Calculated properties

Calculations on a (001) superlattice of perovskite SrTiO3 and SrZrO3 (2 and 2 cation planes in turn, stress-free, space group Pmc21, pseudocubic axes a ≤ b) with PBEsol on r²SCAN+rVV10 geometries (remark: this method missed its lab check) yield an optical relative permittivity parallel to a of 5.04, an ε^∞_bb of 5.04 and a c-axis electronic dielectric constant of 5.21.

With PBEsol, we obtain for a (100) superlattice of rutile TiO2 and HfO2 (7 and 1 cation planes in turn, stress-free, space group P2, the ideal rutile cell's axes) (remark: the same calculation in PBEsol on the r2SCAN+rVV10 structure missed its lab check; the rutile cell can't hold a distortion that may lower it) an optical relative permittivity parallel to a of 6.86, an ε^∞_bb of 6.93 and a c-axis electronic dielectric constant of 7.94.

With PBEsol, we obtain for a (001) superlattice of perovskite SrTiO3 and CaTiO3 (3 and 1 cation planes in turn, stress-free, space group Pmc21, pseudocubic axes a ≤ b) (remark: the same calculation in PBEsol on the r2SCAN+rVV10 structure missed its lab check) an optical relative permittivity parallel to a of 6.10, an ε^∞_bb of 6.10 and a c-axis electronic dielectric constant of 6.20.

Calculations on a rutile cell of 12 TiO2 formula units in which 4 Zn and 8 Sb occupy Ti sites (zero-stress geometry in P42/mnm, lowest-energy atomic arrangement found, directions of the perfect rutile cell, taking a ≤ b) with PBEsol (remark: the same calculation in PBEsol on the r2SCAN+rVV10 structure missed its lab check; the gap is narrow, which makes responses unsure) yield an optical relative permittivity parallel to a of 4.77, an ε^∞_bb of 4.77 and a c-axis electronic dielectric constant of 5.08.